Formula, Symmetry, Functional, Result
B2 HfCo, "Pm-3m, cubic", B3LYP, spin moment of Hf 0.27 μB; spin moment of Co 1.62 μB
C15 HfCo₂, "Fd-3m, cubic", r2SCAN+rVV10, spin moment of Hf 0.27 μB; spin moment of Co 1.33 μB
C14 HfMn₂, "P6₃/mmc, hexagonal", PBE0, spin moment of Hf 0.48 μB; spin moment of Mn 4.12 μB